Sc2SnB2 (space group P-6m2), spin polarisation off by DFT (PBE) => bulk modulus K 115 GPa
TiRhP (space group F-43m) by r2SCAN meta-GGA => net magnetic moment μ 0.00 μB per atom
SmPd2P2 (space group I4/mmm) by r2SCAN meta-GGA => V/N 16.8 Å3/atom
PbLa2CoO6 (space group P2_1/c) by r2SCAN meta-GGA => ρ 7.76 g/cc, energy above the lowest-energy combination of other phases 99 meV/atom, cohesive energy 5.65 eV atom⁻¹
Tb3ScS6 (space group C2/m) by HSE06 hybrid DFT (remark: 4f levels left out) => computed energy band gap 1.48 eV
Zr4CuHg3 (space group I4/mmm) by DFT (PBE) => ρ 10.42 g/cc, cohesive energy 3.74 eV atom⁻¹, electronic density of states at the Fermi level N(E_F) 1.08 per eV per atom
tin (space group Ia-3) by r2SCAN meta-GGA => net magnetic moment μ 0.00 μB per atom
K2GeCl6 (space group I4/m) by HSEsol => computed energy band gap 3.42 eV
Ac2TiMoO6 (space group P2_1/c) by r2SCAN+U => net magnetic moment μ 0.20 μB per atom
Cs2KAgCl6 (space group Fm-3m) by r2SCAN meta-GGA => maximum local magnetic moment 0.63 μ_B, μ_0M_s 0.00 T, lowest energy among non-FM spin configurations, referenced to FM -13 meV per magnetic atom
CsMnCrF6 (space group P4122) by a study of an altermagnet's splitting in HSE06 (with r2SCAN+U's k-mesh correction) (remark: from a coarse k-mesh) => HSE06 mean altermagnetic band splitting 0.026 eV
K2MnBr6 (space group P4/mnc) by r2SCAN+rVV10 => net magnetic moment μ 0.00 μB per atom